{"formula": "ZnO (zinc monoxide)", "sg": "P63mc, no. 186", "case": "wurtzite, (0001)[1-100] shear at a fixed hydrostatic pressure of 4 GPa, other stress components relaxed, stress and strain relative to the hydrostatic state", "xc": "DFT (r2SCAN)", "strain enthalpy ΔH at shear strain γ = 1.4% [meV per atom]": 0.3, "strain enthalpy ΔH at shear strain γ = 3.5% [meV per atom]": 1.6, "strain enthalpy ΔH at shear strain γ = 7% [meV per atom]": 6.2, "strain enthalpy ΔH at shear strain γ = 10.5% [meV per atom]": 13.7, "strain enthalpy ΔH at shear strain γ = 14% [meV per atom]": 24.0, "strain enthalpy ΔH at shear strain γ = 17.5% [meV per atom]": 36.8}
{"formula": "BAs", "sg": "F-43m", "case": "under a constant hydrostatic tension of 2 GPa, in shear on (111) along [11-2], other stresses relaxed, stress and strain counted from the hydrostatic state", "xc": "DFT (r2SCAN)", "strain enthalpy ΔH at shear strain γ = 1.4% [meV per atom]": 1.0, "strain enthalpy ΔH at shear strain γ = 3.5% [meV per atom]": 6.2, "strain enthalpy ΔH at shear strain γ = 7% [meV per atom]": 24.3, "strain enthalpy ΔH at shear strain γ = 10.5% [meV per atom]": 52.9, "strain enthalpy ΔH at shear strain γ = 14% [meV per atom]": 90.7, "strain enthalpy ΔH at shear strain γ = 17.5% [meV per atom]": 135.8}
{"formula": "GaSb (gallium(III) antimonide)", "sg": "F-43m, no. 216", "case": "sheared along [11-2] on (111) with all other stress components relaxed to a constant 2 GPa hydrostatic tension, stress and strain in excess of their hydrostatic values", "xc": "DFT (r2SCAN)", "strain enthalpy ΔH at shear strain γ = 21% [meV per atom]": 91.4, "strain enthalpy ΔH at shear strain γ = 24.5% [meV per atom]": 118.7, "strain enthalpy ΔH at shear strain γ = 28% [meV per atom]": 147.3, "strain enthalpy ΔH at shear strain γ = 31.5% [meV per atom]": 176.4, "strain enthalpy ΔH at shear strain γ = 35% [meV per atom]": 205.9, "strain enthalpy ΔH at shear strain γ = 38.5% [meV per atom]": 235.7}
{"formula": "NbN (niobium(III) nitride)", "sg": "Fm-3m, no. 225", "case": "tensile axis [111], superimposed isotropic tension held at 2 GPa, remaining stresses relaxed, with the hydrostatically expanded crystal as the stress and strain reference", "xc": "DFT (r2SCAN)", "remark": "in r2SCAN the structure is unstable, or nearly so, even before it's strained", "enthalpy change ΔH at a tensile strain of 60% [meV per atom]": 2102.4}